{"compound": "Ba2Zn6Ge3", "space_group": "P-62m", "method": "r²SCAN", "absorption of a small sphere in water (400 to 700 nm) [μm²/μm³]": 9.8, "absorption of a small sphere in water (700 to 1350 nm) [μm²/μm³]": 3.9}
{"compound": "CrMnCoGa", "space_group": "F-43m", "method": "r²SCAN", "absorption of a small sphere in water (400 to 700 nm) [μm²/μm³]": 9.7, "absorption of a small sphere in water (700 to 1350 nm) [μm²/μm³]": 4.8}
{"compound": "Ba₂Ru₃B₅", "space_group": "C2, no. 5", "method": "r²SCAN", "absorption of a small sphere in water (400 to 700 nm) [μm²/μm³]": 13, "absorption of a small sphere in water (700 to 1350 nm) [μm²/μm³]": 5.8}
{"compound": "NbMnRuRh", "space_group": "F-43m, no. 216", "method": "r²SCAN", "absorption of a small sphere in water (400 to 700 nm) [μm²/μm³]": 7.2, "absorption of a small sphere in water (700 to 1350 nm) [μm²/μm³]": 3.5}
{"compound": "Mg₅In", "space_group": "P-62m, no. 189", "method": "r²SCAN", "absorption of a small sphere in water (400 to 700 nm) [μm²/μm³]": 4.8, "absorption of a small sphere in water (700 to 1350 nm) [μm²/μm³]": 1.3}
{"compound": "Mg₂MoIr₅B₂", "space_group": "P4/mbm, no. 127", "method": "r²SCAN", "absorption of a small sphere in water (400 to 700 nm) [μm²/μm³]": 9.4, "absorption of a small sphere in water (700 to 1350 nm) [μm²/μm³]": 4.2}
{"compound": "Ni₆ZnAl", "space_group": "P4/mmm, no. 123", "method": "r²SCAN", "absorption of a small sphere in water (400 to 700 nm) [μm²/μm³]": 17, "absorption of a small sphere in water (700 to 1350 nm) [μm²/μm³]": 3.4}
{"compound": "TiNbMoAl", "space_group": "F-43m", "method": "r²SCAN", "absorption of a small sphere in water (400 to 700 nm) [μm²/μm³]": 9.8, "absorption of a small sphere in water (700 to 1350 nm) [μm²/μm³]": 3.8}
{"compound": "Sc₄Rh₂Ga", "space_group": "R-3m, no. 166", "method": "r²SCAN", "absorption of a small sphere in water (400 to 700 nm) [μm²/μm³]": 17, "absorption of a small sphere in water (700 to 1350 nm) [μm²/μm³]": 6.3}
{"compound": "BaMg₃Pb₂", "space_group": "C2/m, no. 12", "method": "r²SCAN", "absorption of a small sphere in water (400 to 700 nm) [μm²/μm³]": 12, "absorption of a small sphere in water (700 to 1350 nm) [μm²/μm³]": 3.6}
{"compound": "Rh4AgIn5", "space_group": "P4/mmm", "method": "r²SCAN", "absorption of a small sphere in water (400 to 700 nm) [μm²/μm³]": 21, "absorption of a small sphere in water (700 to 1350 nm) [μm²/μm³]": 6.2}
{"compound": "Bi₆VO₁₂", "space_group": "R-3, no. 148", "method": "r²SCAN", "absorption of a small sphere in water (400 to 700 nm) [μm²/μm³]": 11, "absorption of a small sphere in water (700 to 1350 nm) [μm²/μm³]": 3.1}